Calculated properties

Q: What does MACE-MPA-0 (machine-learned potential) give for RuCo2Al (space group Fm-3m)?
A: The E_form is -0.11 eV atom⁻¹.

Q: What does MACE-MPA-0+D3(BJ) (machine-learned potential) give for Hf2SiGeO8 (space group I-4, no. 82)?
A: The E_form is -3.12 eV atom⁻¹.

Task: estimate the PBE result for Sc3In2GaN6 (space group R3, no. 146).
Answer: static dielectric constant ε0 13.6

Q: What does PBEsol give for α-NaFeO2-type SrHfN2 (space group R-3m, no. 166)?
A: The isotropic shear modulus μ (Hill approximation) is 123.7 GPa, the modulus of elasticity (Hill average) is 298.8 GPa, the elastic stiffness coefficient c11 is 342.7 GPa, the elastic stiffness coefficient c12 is 83.55 GPa and the elastic stiffness coefficient c13 is 78.81 GPa.